{"formula": "gas-phase dissociation Mo(NtBu)2Cl⁺ → Mo(NtBu)2⁺ + Cl", "xc": "ωB97M-V//ωB97X-D3(BJ)", "remark": "not checked against measurements", "0 K dissociation energy [eV]": 3.62}
{"formula": "gas-phase dissociation Fe(acac)⁺ → Fe + acac⁺ (rearranged)", "case": "acac: acetylacetonato", "xc": "ωB97M-V//ωB97X-D3(BJ)", "remark": "not checked against measurements", "0 K dissociation energy [eV]": 5.43}
{"formula": "gas-phase dissociation RhCp⁻ → Rh + Cp⁻", "xc": "ωB97M-V//ωB97X-D3(BJ)", "remark": "not checked against measurements; a ground state's spin is unsure; an atom's spin-orbit lowering may be too small", "0 K dissociation energy [eV]": 2.02}
{"formula": "gas-phase dissociation SnMe2I2⁻ → SnMeI2⁻ + CH3", "xc": "ωB97M-V//ωB97X-D3(BJ)", "remark": "not checked against measurements", "0 K dissociation energy [eV]": 1.12}
{"formula": "gas-phase dissociation Te(OH)(OMe)⁺ → Te(OMe)⁺ + OH", "xc": "ωB97M-V//ωB97X-D3(BJ)", "remark": "not checked against measurements", "0 K dissociation energy [eV]": 3.04}
{"formula": "gas-phase dissociation ZrF4(NHMe2)⁺ (in loosely held pieces) → ZrF4 + HNMe2⁺", "xc": "ωB97M-V//ωB97X-D3(BJ)", "remark": "not checked against measurements", "0 K dissociation energy [eV]": 0.42}
{"formula": "gas-phase dissociation ZrCl3(NEtMe)⁻ → ZrCl3 + NEtMe⁻", "xc": "ωB97M-V//ωB97X-D3(BJ)", "remark": "not checked against measurements", "0 K dissociation energy [eV]": 4.36}
{"formula": "gas-phase dissociation SeH(OiPr)⁻ → Se(OiPr) + H⁻", "xc": "ωB97M-V//ωB97X-D3(BJ)", "remark": "not checked against measurements", "0 K dissociation energy [eV]": 2.73}
{"formula": "gas-phase dissociation EtCOOH⁺ → CH3CH2CO⁺ + OH", "case": "parent molecule: propionic acid", "xc": "ωB97M-V//ωB97X-D3(BJ)", "remark": "not checked against measurements", "0 K dissociation energy [eV]": 1.13}
{"formula": "[BrNO]⁻ (loose complex) → O⁻ + NBr in the gas phase", "xc": "ωB97M-V//ωB97X-D3(BJ)", "remark": "not checked against measurements", "0 K dissociation energy [eV]": 6.37}
{"formula": "gas-phase dissociation AlH2(OiPr)⁻ → AlH(OiPr)⁻ + H", "xc": "ωB97M-V//ωB97X-D3(BJ)", "remark": "not checked against measurements", "0 K dissociation energy [eV]": 2.43}
{"formula": "the gas-phase dissociation AlCl2(NHMe)⁺ → AlCl2⁺ + NHMe", "xc": "ωB97M-V//ωB97X-D3(BJ)", "remark": "not checked against measurements", "0 K dissociation energy [eV]": 3.07}
{"formula": "gas-phase dissociation IrCp(PMe3)⁻ → IrCp⁻ + PMe3", "xc": "ωB97M-V//ωB97X-D3(BJ)", "remark": "not checked against measurements", "0 K dissociation energy [eV]": 2.43}
{"formula": "Ru⁺ + Cl dissociation channel of isolated RuCl⁺", "xc": "ωB97M-V//ωB97X-D3(BJ)", "remark": "not checked against measurements; includes a large, rough spin-orbit shift; an atom's spin-orbit lowering may be too small", "0 K dissociation energy [eV]": 2.52}
{"formula": "[CHClBrI]⁻ (loose complex) → I⁻ + CHClBr in the gas phase", "xc": "ωB97M-V//ωB97X-D3(BJ)", "remark": "not checked against measurements", "0 K dissociation energy [eV]": 0.41}
{"formula": "gas-phase dissociation GeH(vinyl)⁺ (rearranged) → Ge(vinyl)⁺ + H", "xc": "ωB97M-V//ωB97X-D3(BJ)", "remark": "not checked against measurements", "0 K dissociation energy [eV]": 2.41}